{"formula": "ordered Hf0.5Zr0.5O2", "sg": "Pc", "case": "point defect C(O), on the O site with 2 Hf + 2 Zr neighbours at a mean 2.19 Å, net spin 1 μB at charge +3 and 0 μB at charge +2", "xc": "hybrid DFT (HSE06)", "remark": "it has rearranged away from the named sites; such energies were too low in their lab check", "vertical emission energy if radiative (electron capture at charge +3) [eV]": 1.57, "vertical photoionization energy (electron release from charge +2) [eV]": 3.83}
{"formula": "substitutionally Ga-doped MgZnO2 (Pmc21, 6.25% of Zn sites, 1.3×10²¹ cm⁻³)", "case": "ordered alloy, periodic array of neutral dopants, at the undoped r2SCAN lattice, no spin-orbit coupling", "xc": "HSE06 on r2SCAN geometries", "remark": "not checked against measurements", "shift of the valence band edge on doping (aligned at the host's cores) [eV]": -0.044, "spectral weight kept by the valence band edge [%]": 92, "share of the valence band edge on Ga [%]": 0.1, "shift of the conduction band edge on doping (aligned at the host's cores) [eV]": -0.257, "spectral weight kept by the conduction band edge [%]": 99, "share of the conduction band edge on Ga [%]": 3.7}
{"formula": "O-covered Pt(111) (0.25 ML, fcc sites, 2×2)", "case": "surface Pt atom (bonded to O and 9 Pt, and to C of the adsorbate; 0.9 Å below the adsorbate-free surface's top heavy atom) beside the adsorbed product of the step Ru(dmbd)(CO)3 → C9H9O3Ru* + H* (Ru(dmbd)(CO)3 dissociates at a C-H bond of one of the diene's methyls; dmbd = 2,3-dimethylbutadiene), coverage 0.94 per nm²", "xc": "r2SCAN ΔSCF on r2SCAN+rVV10 geometries", "remark": "its lab check passed, but had no case like this; the program warned about the relaxation's electronic state; the product may have lower forms", "core-level Pt 4f7/2 binding energy (from the Fermi level, calibrated to one measured line) [eV]": 71.81, "core-level Pt 4f7/2 binding-energy shift (relative to the substrate's own line) [eV]": 0.75, "initial-state part of the Pt 4f7/2 shift (relative to the substrate's own line) [eV]": 0.52, "final-state (screening) part of the Pt 4f7/2 shift (relative to the substrate's own line) [eV]": 0.23}
{"formula": "4H-SiC", "case": "P(C)–Sc(Si) center, 4H polytype, charge +1, spin 1/2, on the quasi-cubic site of C and the quasi-cubic site of Si, about Cs symmetry, nucleus: C with 4 Si at 1.87 to 1.90 Å, 2.77 Å from the atom with the most spin, mean of 2 alike", "xc": "r2SCAN on HSE06 geometries", "remark": "in a test radical the isotropic part was over 25% off the all-electron value", "isotropic ¹³C hyperfine coupling a [MHz]": 20.8, "axial ¹³C hyperfine coupling b (A∥ = a + 2b) [MHz]": 7.74}
{"formula": "amorphous gallium-zinc oxide (2:1 Ga:Zn)", "case": "O atom (bonded to 2 Ga and 1 Zn; 3.17 Å from the defect) at an O vacancy (charge 0; the missing O was bonded to 2 Ga and 1 Zn; nearest metals Zn at 1.5 Å, Ga at 1.6 Å, Ga at 1.8 Å, Ga at 3.1 Å and Ga at 3.3 Å)", "xc": "DFT (r2SCAN)", "remark": "not checked against measurements; a learned potential made the glass; with the core hole its sign may differ", "initial-state O 1s binding-energy shift (relative to its element's mean in the defect-free film) [eV]": 0.37, "initial-state O 1s binding-energy shift (relative to the same atom without the defect) [eV]": -0.20}
{"formula": "uncoated hexagonal La2O3 (0001)", "case": "ordered monolayer of the sulfonic acid C8H18O3S (R-SO3H → RSO3* + H*, R = octyl, H* on a surface anion)", "xc": "BEEF-vdW on rev-vdW-DF2 geometries", "remark": "not checked against measurements; a small difference, which magnifies errors; at one density or more, includes a rearrangement of the surface", "reaction energy per added molecule (on going from 2.99 to 3.74 per nm², negative if favourable) [eV]": -2.7, "reaction energy per added molecule (on going from 3.74 to 4.99 per nm², negative if favourable) [eV]": 1.5}
{"formula": "1T-HfS2", "case": "point defect K(i), in the growth that favours it most, with chemical potentials relative to the elements of -1.95 eV for K", "xc": "r2SCAN+rVV10 with HSE06 band edges", "remark": "a lower state may be missing; not converged with the cell's size; not checked against measurements", "formation energy with Fermi level at valence band top (charge +1) [eV]": -0.06, "formation energy with Fermi level in mid gap [eV]": 0.86}
{"formula": "bare Pd(111)", "case": "Br atom (bonded to 3 Pd of the surface) of reacted HBr (split into Br (on Pd) and H (on Pd)), coverage 0.95 per nm²", "xc": "PBEsol ΔSCF on r2SCAN+rVV10 geometries", "remark": "other products may be lower", "core-level Br 3d5/2 binding energy (from the Fermi level, calibrated to one measured line) [eV]": 68.68}
{"formula": "amorphous gallium-zinc oxide (1:5 Ga:Zn)", "case": "O atom (bonded to 4 Zn; 2.94 Å from the defect) at an O vacancy holding one H (charge -1; as H on metal; the missing O was bonded to 4 Zn; nearest metals Zn at 1.6 Å, Zn at 1.8 Å, Zn at 2.1 Å, Zn at 2.3 Å and Zn at 3.1 Å)", "xc": "LAK on r2SCAN geometries", "remark": "such values missed their lab check; a learned potential made the glass; it may ionize in a larger cell; metals trap two of the electrons, and in HSE06 such forms are almost never as stable as charge +1", "quadrupole coupling C_Q of ¹⁷O [MHz]": 2.56}
{"formula": "an SnS-type monolayer of SnS", "case": "at +2% biaxial strain, in a form that is relaxed from a start with the two planes slid opposite ways, and the metals close together between the chalcogens, on the polar form's lattice", "xc": "DFT (PBEsol)", "remark": "not checked against measurements", "energy relative to the polar form [meV per 4-atom cell]": 393.89}
{"formula": "Ni2Si", "sg": "Pnma", "case": "free-standing 0.81 nm diameter [010] nanowire, 18 atoms per repeat, as Ni12Si6, 300 K, current along the wire", "xc": "PBEsol on rescaled r2SCAN geometries", "remark": "not checked against measurements; partly reconstructed from the ideal cut", "ballistic conductance [G₀]": 4.50, "ballistic conductance per cross-sectional area [×10¹⁵ S/m²]": 0.673, "ratio to the bulk's ballistic conductance per area": 1.02, "ratio to the bulk's conductivity (at the same constant relaxation time)": 0.892}
{"formula": "reaction W(cyclo[CCHCHCHCHCH])* → W* + cyclo[CCHCHCHCHCH]* on Si-terminated tetragonal WSi2(112) precovered with 14.5 Si per nm²", "case": "1.24 nm² cell", "xc": "optB88-vdW//rev-vdW-DF2", "remark": "this method puts whole depositions too far uphill; the surface itself rearranges; the layer rearranges into a higher form than its reference, and a lower one may exist; an adsorbed state may be short-lived; the layer rearranges into a lower form than its reference; the search may have missed a lower arrangement of the layer", "reaction energy (each species adsorbed separately) [eV]": -0.11}
{"formula": "InP", "case": "Mg(In)–P(In) center, charge 0, spin 1/2, about C1 symmetry, nucleus: In with 4 P at 2.55 to 2.60 Å, 6.38 Å from the atom with the most spin", "xc": "r2SCAN on HSE06 geometries", "net spin on the atom (in its Voronoi cell) [electrons]": 0.010}
{"formula": "an O vacancy with added H near the interface of orthorhombic Hf0.5Zr0.5O2(100) on amorphous SiO2", "case": "0.6 Å into the amorphous SiO2 from interface 1", "xc": "hybrid DFT (HSE06)", "remark": "one site in one model", "net spin moment (charge state -1) [μB]": 0.00, "length of the H atom's shortest bond, to Hf (charge state -1) [Å]": 1.857, "intrinsic atomic orbital (IAO) charge of the H atom (charge state -1) [e]": -0.34}
{"formula": "clean, dimerized Si0.5Ge0.5(100) with p(2x2) dimer buckling", "case": "C atom (bonded to H and 2 C) of intact adsorbed acetylacetone (enol), coverage 0.82 per nm²", "xc": "r2SCAN on r2SCAN+rVV10 geometries", "remark": "one random arrangement of the alloy", "Bader charge of C (ground state) [e]": 0.06, "Bader charge of C (with the core hole, counting its charge) [e]": -1.22, "adsorbate's gain of Bader electrons with the core hole (which overstates the charge transfer)": 0.31}
{"formula": "monoclinic HfO2(-111) hydroxylated to 2.3 bridged and 2.3 terminal OH groups/nm²", "case": "C atom (in a molecule with no bond to the surface; bonded to 3 H and C; one of 2 alike) of intact adsorbed Ru(EtCp)2, coverage 0.76 per nm²", "xc": "PBEsol ΔSCF on r2SCAN+rVV10 geometries", "remark": "its lab check passed, but had no case like this", "core-level C 1s binding energy (from the vacuum level of the adsorbate-free surface, calibrated to one measured line) [eV]": 289.77}